Calculations on BiAgCl₄ (No. 13) with DFT-r2SCAN yield a B_0 of 32 GPa.
With r2SCAN+rVV10, we obtain for RaMo3Te3 (P63/m) a volume of 26.9 A^3/atom.
Calculations on Fe₁₃Ge₂(510) (No. 12) with DFT-r2SCAN yield an E_surf of 2.31 J m-2.
With r2SCAN+rVV10, we obtain for Pb₃GeTe₄(001) (No. 123) an E_surf of 0.33 J m-2.
With the study of a defect (r2SCAN+rVV10, against HSE06's band edges, with one trapped carrier's self-interaction removed), we obtain for a rubidium vacancy in SnRb₄O₃ (No. 61) a defect formation energy E_f (E_F at midgap, most favorable chemical potentials) of 0.50 eV.
With r2SCAN+rVV10, we obtain for LuB₁₂(111) (No. 225) an E_surf of 3.37 J m-2.
With DFT-r2SCAN, we obtain for Mo₂NbTi₂(112̄6) (No. 166) an E_surf of 2.58 J m-2.
Calculations on Ba3CaNb2O9 (P-3m1) with DFT-r2SCAN yield a ΔH_f of -3.25 eV/atom.
Calculations on U₂O₂Se (No. 164) with DFT-r2SCAN yield a ΔH_f of -2.89 eV/atom.
With DFT-r2SCAN, we obtain for a neutral nitrogen vacancy in Zr₄Sc₅N₁₀ (No. 12) a vacancy-induced Δμ_tot of 0.93 μB.
With DFT-r2SCAN, we obtain for AlSr₃As₃(001) (No. 64) (remark: on (001), C next to Sr, H to As and Sr) a r2SCAN E_act for CH₄_ads dissociation of 1.52 eV, a CH₄ dissociation barrier starting from the gas-phase molecule at the r2SCAN level of 1.362 eV, a DFT-r2SCAN energy of side-by-side CH₄ dissociation products of 1.34 eV and a transition-state (TS) energy for CH₄ splitting at the r2SCAN level of 1.36 eV.
With DFT-r2SCAN, we obtain for CoMn₃Sc₂ (No. 63) a rigidity modulus of 59 GPa and a Young's modulus of 143 GPa.
Calculations on the (10-1) surface of Ti8O9 (C2/m) with DFT-r2SCAN yield an E_surf of 1.01 J m-2.
With DFT-r2SCAN, we obtain for a neutral Ti vacancy in L12 TiIr3 (Pm-3m) (Ti-rich) a defect formation enthalpy ΔH_f of 5.85 eV.
With RPA on RPBE's orbitals, for r2SCAN's lowest face, we obtain for LiYB (Cmcm) a surface formation energy calculated within the random-phase approximation (RPA) of 0.66 J m-2.
With DFT-r2SCAN, we obtain for Ag₂Te₄O₁₁ (No. 2) a density of 6.66 g/cm^3, a ΔE vs. competing phases of 0 meV/atom and a cohesive energy per atom of 3.59 eV/atom.